Simulation summary

* CaAl2P2 (P63/mmc): r2SCAN+rVV10 ρ_calc 2.44 g/cc, E_compound − E_competing phases 24 meV atom⁻¹, cohesive energy E_c 4.25 eV per atom
* PaO(CO3)(OH) (P21): r2SCAN+rVV10 net spin moment 0.0 μB per atom
* Hf2C (P4_2/mnm), (100) surface plane: r²SCAN surface energy σ 2.2 J/m^2
* Mg3ZnTe4 (P-43m), (110) surface plane, atoms: as cut, against: water: r2SCAN+rVV10 (remark: from the mean of two faces 0.4 eV apart) semilocal ionisation potential IP = E_vac − E_V 5.23 eV, electron affinity (semilocal DFT) 2.82 eV
* Al2Si2B2O5N2(PO4)(OH) (P1): r²SCAN volume 11 Å3/atom
* ilmenite-type CuVO3 (R-3): r2SCAN+U modulus of elasticity 103 GPa
* CaSnTe2 (P4/nmm): r2SCAN+rVV10 formation energy -1.1 eV per atom
* V3GaC2 (P6_3/mmc), (0001) surface plane: r²SCAN surface energy σ 2.4 J/m^2